Calculations on a C-for-O substitution (C_O) (site 1 of 2) in ScAlO₃ perovskite (4.17% C doping) with r²SCAN yield a calculated highest occupied to lowest unoccupied eigenvalue gap of 1.167 eV.
Calculations on Ta₆PdPt in Pm3̄, no. 200 with vdW-DF-cx yield an atomic volume of 17 Å3/atom.
With r²SCAN, we obtain for neutral O at an interstitial site (Oᵢ) in YPd₃Se₄ in Pm3̄n, no. 223 (supercell size: 32 atoms) (remark: doubtful: the moment doesn't fit the electron count, so bands are partly filled on this k-mesh) a total spin moment m_s of the cell of 0.618 μB and a maximum spin magnetic moment on a single atom of 0.556 μB.
Calculations on a Cl-for-Se substitution (Cl_Se) (next to 1 Mg, 3 Pb and 2 Sn) in MgPb₂SnSe₄ in P1̄, no. 2 (on 1 of 16 sublattice sites) with r²SCAN yield a substitution energy of 0.0 eV.